Calculated properties

Au9Ag2Sr3 (Immm) was studied in r2SCAN meta-GGA (remark: metallic, and in good metals electrons carry most of the heat), where its bulk-to-shear modulus ratio equals 3.83, its longitudinal speed of sound equals 3.01 km/s, its shear-wave speed c_s equals 1.33 km/s, its v_m equals 1.50 km/s, its θ_D equals 158 K and its κ_min equals 0.40 W m-1 K-1.
Within r²SCAN+rVV10, Y8Ge3SbTe4 (R-3m) (remark: metallic, and in good metals electrons carry most of the heat) is found to have a bulk-to-shear modulus ratio of 1.51, a longitudinal speed of sound of 4.65 km/s, a shear-wave speed c_s of 2.75 km/s, a v_m of 3.05 km/s, a θ_D of 299 K and a κ_min of 0.61 W m-1 K-1.
Within r2SCAN meta-GGA, RhRu3Ca2Si4 (P-4m2) (remark: metallic, and in good metals electrons carry most of the heat) is found to have a bulk-to-shear modulus ratio of 1.66, a longitudinal speed of sound of 6.23 km/s, a shear-wave speed c_s of 3.60 km/s, a v_m of 4.00 km/s, a θ_D of 465 K and a κ_min of 1.1 W m-1 K-1.
Within r²SCAN+rVV10, BaPd4Bi12 (Im-3) (remark: metallic, and in good metals electrons carry most of the heat) is found to have a bulk-to-shear modulus ratio of 3.69, a longitudinal speed of sound of 3.00 km/s, a shear-wave speed c_s of 1.34 km/s, a v_m of 1.51 km/s, a θ_D of 147 K and a κ_min of 0.34 W m-1 K-1.
Sn3Ga3La2 (Pmmm) was studied in r2SCAN meta-GGA (remark: metallic, and in good metals electrons carry most of the heat), where its bulk-to-shear modulus ratio equals 2.00, its longitudinal speed of sound equals 3.75 km/s, its shear-wave speed c_s equals 2.05 km/s, its v_m equals 2.29 km/s, its θ_D equals 233 K and its κ_min equals 0.51 W m-1 K-1.
Al7S10 (R32) was studied in r2SCAN meta-GGA, where its bulk-to-shear modulus ratio equals 1.19, its longitudinal speed of sound equals 4.98 km/s, its shear-wave speed c_s equals 3.13 km/s, its v_m equals 3.45 km/s, its θ_D equals 362 K and its κ_min equals 0.78 W m-1 K-1.
Within r2SCAN meta-GGA, filled skutterudite SnCo4Sb12 (remark: metallic, and in good metals electrons carry most of the heat) is found to have a bulk-to-shear modulus ratio of 1.70, a longitudinal speed of sound of 4.53 km/s, a shear-wave speed c_s of 2.60 km/s, a v_m of 2.89 km/s, a θ_D of 305 K and a κ_min of 0.68 W m-1 K-1.
Sc6GeSb2Se3 (C2/m) was studied in r2SCAN meta-GGA (remark: metallic, and in good metals electrons carry most of the heat), where its bulk-to-shear modulus ratio equals 1.56, its longitudinal speed of sound equals 5.25 km/s, its shear-wave speed c_s equals 3.09 km/s, its v_m equals 3.42 km/s, its θ_D equals 362 K and its κ_min equals 0.80 W m-1 K-1.